First-principles data

Calculations on the reaction Ge2H6(g) → GeH3* + GeH3* (dissociative adsorption; GeH3 goes to the Ge atom and GeH3 to the Si atom) at two neighbouring rebonded atoms at a step's foot (bare Si and bare Ge) on otherwise H-covered Si(001)-2×1 with rebonded SB steps (4.73 nm² cell) with r2SCAN+rVV10 yield a zero-point correction to the activation barrier (from the adsorbed state) of -0.05 eV, a zero-point correction to the transition-state energy (relative to the separated reactants) of -0.05 eV and a zero-point correction to the adsorption energy before reaction of 0.00 eV.

With r2SCAN+rVV10, we obtain for the etch step F2(g) → F (on a further Si) + F (on the site's neighbour Si and the site's own Sn), with the surface's Si-Sn (the named bond) parted (the first reaction of F2 near the Sn-Si back bond of (*Si)2SnF2; once the site has reacted with 1 F2; Sn in place of the reacting Si atom) on silicon (100) surface in the 2×1 reconstruction with one fluorine atom at each end of every dimer (1.18 nm² cell) (remark: the saddle may be that of another motion) a zero-point correction to the activation barrier (from the adsorbed state) of -0.01 eV and a zero-point correction to the transition-state energy (relative to the separated reactants) of 0.01 eV.

With r2SCAN+rVV10, we obtain for the reaction NMe2* → NMe* + CH3* (ligand's decomposition on a metal; following HNMe2 → NMe2* + H) on bare Mo(110) (1.12 nm² cell) a zero-point correction to the activation barrier of -0.11 eV and a zero-point correction to the reaction energy of -0.12 eV.

With r2SCAN+rVV10, we obtain for the reaction H(g) + Cl* → HCl(g) (abstraction by a radical) at a surface C atom at a step's edge on H-covered 4H-SiC(0001) with bilayer steps, apart from the reacting sites (a neighbouring C bears H, 2.62 nm² cell) a zero-point correction to the activation barrier (from the adsorbed state) of -0.01 eV, a zero-point correction to the transition-state energy (relative to the separated reactants) of 0.02 eV, a zero-point correction to the adsorption energy before reaction of 0.02 eV and a zero-point correction to the reaction energy (from the separated reactants to the separated products) of 0.13 eV.

Calculations on the reaction OMe* + H* → MeOH (ligand's removal by adsorbed hydrogen; following MeOH → OMe* + H*) on bare W(110) (1.13 nm² cell) with r2SCAN+rVV10 yield a zero-point correction to the activation barrier of -0.06 eV and a zero-point correction to the reaction energy (to the separated products) of 0.07 eV.

Calculations on the reaction C2H4(g) → C2H4* (addition to dangling bonds; one C atom bonds to each site) at neighbouring atoms of two dimers in one row (bare Ge and bare Ge) on clean Ge(001)-(2×1) (2.56 nm² cell) with r2SCAN+rVV10 yield a zero-point correction to the activation barrier (from the adsorbed state) of -0.02 eV, a zero-point correction to the transition-state energy (relative to the separated reactants) of 0.04 eV, a zero-point correction to the adsorption energy before reaction of 0.06 eV and a zero-point correction to the reaction energy (from the separated reactants to the product) of 0.09 eV.

Calculations on the etch step *RhCl + *Cl → RhCl2(g) (the Rh is an adatom, and takes Cl from the terrace) on Rh(111) with a terrace Cl coverage of 4.0 nm⁻² (0.99 nm² cell) with r2SCAN+rVV10 (remark: r2SCAN+rVV10's magnetism here may be an artefact) yield a zero-point correction to the activation barrier of -0.01 eV.

With r2SCAN+rVV10, we obtain for the etch step SF6(g) → F (on 1 Pd) + F (on 3 Pd) + SF4 (on 1 Pd), where the SF4 is held only through its F, with no bond from its S to the surface (SF6 breaking its S-F bond) on bare Pd(111) (1.05 nm² cell) (remark: r2SCAN+rVV10's magnetism here may be an artefact) a zero-point correction to the activation barrier (from the adsorbed state) of -0.16 eV, a zero-point correction to the transition-state energy (relative to the separated reactants) of -0.16 eV, a zero-point correction to the adsorption energy before reaction of 0 eV and a zero-point correction to the reaction energy (from the separated reactants to the product) of -0.17 eV.

Calculations on the etch step (*O)SiF3 + Cl2(g) → *OCl + SiClF3(g) (Cl2 breaking the last Si-O back bond; once the site has reacted with 1 HF) on hydroxylated α-quartz SiO2(0001) (9.7 geminal silanols/nm²) (1.44 nm² cell) with r2SCAN+rVV10 yield a zero-point correction to the activation barrier (from the adsorbed state) of 0.00 eV, a zero-point correction to the transition-state energy (relative to the separated reactants) of 0.01 eV, a zero-point correction to the adsorption energy before reaction of 0.01 eV and a zero-point correction to the reaction energy (from the separated reactants to the separated products) of -0.02 eV.

With r2SCAN+rVV10, we obtain for the reaction Al(CH3)3(g) → Al(CH3)2* + CH3* (dissociative adsorption) at the two atoms of one dimer (bare As and bare As) on clean GaAs(001)-c(4×4)β (the dimer is the middle one of its block, 1.28 nm² cell) a zero-point correction to the activation barrier (from the adsorbed state) of 0.02 eV, a zero-point correction to the transition-state energy (relative to the separated reactants) of 0.06 eV, a zero-point correction to the adsorption energy before reaction of 0.04 eV and a zero-point correction to the reaction energy (from the separated reactants to the product) of 0.11 eV.

Calculations on the etch step *IrF4 + *F → IrF5(g) (the Ir is an adatom, and takes F from the terrace) on Ir(111) with 8.8 F per nm² on its terrace (1.02 nm² cell) with r2SCAN+rVV10 (remark: its electronic state is in doubt) yield a zero-point correction to the activation barrier (from the start of the path) of -0.02 eV.

Calculations on the reaction TiCl4 → TiCl3* + Cl* (dissociative adsorption) on ruthenium (0001) surface with a quarter monolayer of oxygen adsorbed at hcp sites in a (2×2) pattern (1.01 nm² cell) with r2SCAN+rVV10 (remark: the saddle may be that of another motion) yield a zero-point correction to the activation barrier (from the adsorbed state) of 0.00 eV and a zero-point correction to the transition-state energy (relative to the separated reactants) of 0.01 eV.

With r2SCAN+rVV10, we obtain for the reaction H* + H* → H2(g) (recombinative desorption) at the two atoms of one dimer (Ge-H and Sn-H) on Ge(001)-(2×1)-H surface (2.56 nm² cell) (remark: the surface rearranged as it relaxed) a zero-point correction to the activation barrier of -0.08 eV and a zero-point correction to the reaction energy (to the separated products) of -0.11 eV.

With r2SCAN+rVV10, we obtain for the reaction SiH4(g) → SiH3* + H* (dissociative adsorption) at the two atoms of one dimer (bare Ge and bare Ge) on clean Si0.75Ge0.25(001)-(2×1) strained to Si (−1.0%) (2.36 nm² cell) (remark: one random arrangement of the alloy) a zero-point correction to the activation barrier (from the adsorbed state) of -0.04 eV, a zero-point correction to the transition-state energy (relative to the separated reactants) of -0.01 eV, a zero-point correction to the adsorption energy before reaction of 0.03 eV and a zero-point correction to the reaction energy (from the separated reactants to the product) of 0.04 eV.

With r2SCAN+rVV10, we obtain for the reaction SiH2Cl* → SiH2* + Cl* (decomposition of an adsorbed fragment; the group's Cl moves to a surface Si atom that is three or more bonds from its site, and its Si atom bonds to a surface Si atom that is two bonds from its site) at the two atoms of one dimer (Si-SiH2Cl and Si-Cl) on otherwise clean Si(001)-2×1, with one P atom in the nearest like top site that isn't bonded to the site (2.36 nm² cell) a zero-point correction to the activation barrier (from the start of the path) of -0.02 eV.

With r2SCAN+rVV10, we obtain for the reaction SiH2Cl2(g) → SiHCl2* + H* (dissociative adsorption) at the two atoms of one dimer (bare Si and bare Si) on bare Si0.25Ge0.75(001)-2×1 surface (2.51 nm² cell) (remark: one random arrangement of the alloy) a zero-point correction to the activation barrier (from the adsorbed state) of -0.01 eV, a zero-point correction to the transition-state energy (relative to the separated reactants) of -0.01 eV, a zero-point correction to the adsorption energy before reaction of 0.00 eV and a zero-point correction to the reaction energy (from the separated reactants to the product) of 0.02 eV.